DFT results

Task: estimate the LDA result for an isolated sheet of WMoS3Se (Cm) (1 layer thick) (remark: doubtful).
Answer: ionization energy 5.69 eV

Task: estimate the r²SCAN result for the (101) surface of CuO (P42/mmc) (10.3 Å film).
Answer: electronic density of states near the Fermi level (within about 0.2 eV) 0.589 states/eV per atom

Q: What does PBEsol+D3(BJ) give for an AlN(10-10) slab (t_film = 8.1 Å)?
A: The electron affinity χ is 3.06 eV.
Experimentally, AlN (wurtzite, P63mc) has an electron affinity of 1.9 eV (298 K).

Q: What does GGA-PBE give for an AuAg6(11-20) slab (R-3) (t_film = 11.4 Å)?
A: The electronic density of states near the Fermi level (within about 0.2 eV) is 0.284 states/eV per atom.